Computed values

## Pd7Cu4Ga (P-3m1), (10-10) surface, 11.0 Å film
hybrid DFT (HSE06) results
remark: doubtful: it includes the strain energy of another functional's geometry
E_surf: 1.44 J m⁻²